DFT results

Q: What does PBEsol ΔSCF on r2SCAN+rVV10 geometries give for a Mo atom (bonded to 8 C, and to 4 Ru of the surface) of intact adsorbed Mo(C6H6)2 on adsorbate-free Ru(0001) (coverage 0.99 per nm²) (remark: not checked against measurements; partly dissociated, with a bond stretched by over 18%; at best metastable, as a reacted form is lower; less sure for a transition metal in a compound)?
A: The shift in Mo 3d5/2 core ionisation energy (binding energy plus adsorbate-free surface work function) relative to molybdenum attached to 12 C in Mo(C₆H₆)₂ gas is 0.56 eV.